{"formula": "N dangling bond (backed by three Ga) near the interface of Al2O3 on GaN(0001)", "case": "1.0 Å into the GaN from interface 2, the N face, (000-1), of GaN against Al2O3, total charge 0, reaction: N• + H2 → N-H + H", "xc": "HISS", "remark": "one path at one site in one model; the start is hardly a minimum; not checked against measurements", "relative energy of the initial state (zero: separated neutral dangling bond and H2 gas molecule) [eV]": 0.50}
{"formula": "Si dangling bond (backed by two Si and one O) near the interface of SiO2 on Si(001) under 1.5% biaxial tension", "case": "0.7 Å into the Si from interface 2, total charge 0, reaction: Si• + H2 → Si-H + H", "xc": "r2SCAN+rVV10", "remark": "one path at one site in one model; the released atom ends up bonded, not free; the same calculation in HSE06 missed its lab check", "relative energy of the initial state (zero: separated neutral dangling bond and H2 gas molecule) [eV]": 0.40, "apparent reaction barrier measured from the isolated neutral dangling bond and gaseous H2 [eV]": 0.87, "energy change from the isolated neutral dangling bond and gaseous H2 to the final state [eV]": 0.31, "ΔE_rxn (separated reactants → separated products) [eV]": 1.24}
{"formula": "N dangling bond bonded to three Ga, close to the interface of SiO2 on polar GaN faces", "case": "1.0 Å into the GaN from interface 2, the N face, (000-1), of GaN against SiO2, total charge 0, reaction: N• + H2 → N-H + H", "xc": "LC-ωPBE", "remark": "one path at one site in one model; the reactants have a lower arrangement; not checked against measurements", "relative energy of the initial state (zero: separated neutral dangling bond and H2 gas molecule) [eV]": 0.81}
{"formula": "Si dangling bond back-bonded to three C atoms near the interface of SiO2 on the polar (0001) and (000-1) faces of 4H-SiC", "case": "0.8 Å into the 4H-SiC from interface 1, the Si face, (0001), of 4H-SiC against SiO2, total charge 0, reaction: Si• + H2 → Si-H + H", "xc": "RPBE", "remark": "one path at one site in one model; the released atom ends up bonded, not free; the same calculation in HSE06 missed its lab check", "relative energy of the initial state (zero: separated neutral dangling bond and H2 gas molecule) [eV]": 0.34, "apparent reaction barrier measured from the isolated neutral dangling bond and gaseous H2 [eV]": 1.22, "energy change from the isolated neutral dangling bond and gaseous H2 to the final state [eV]": -0.45, "ΔE_rxn (separated reactants → separated products) [eV]": 1.21}